| compound | symmetry | system | theory | distance between Ti and its 4 nearest Sb neighbours [Å] | Ti–Sb bond-stretching stiffness for each of the 4 Sb atoms closest to Ti [eV/Å²] |
|---|---|---|---|---|---|
| AlSb | F-43m | Ti on Al's site, charge -1, 2 unpaired electrons | r2SCAN | 2.75 | 5.3 |